Computed values

## La₂Pt₂SbAs (space group C2/m)
vdW-DF-cx results
formation energy: -1.2 eV per atom

## GeSiN₂O (space group Cc)
SCAN0 results
calculated band gap: 6.5 eV

## ZrNbIn (space group I4mm)
DFT (r2SCAN) results
resistivity times mean free path, ρλ (in the basal plane): 12.88 10⁻¹⁶ Ω m²
resistivity times mean free path, ρλ (along c): 17.22 10⁻¹⁶ Ω m²

## Cs₂HgGeCl₆ (space group Fm3̄m)
DFT (r2SCAN) results
hole mass (harmonic mean over directions): 0.497 m_e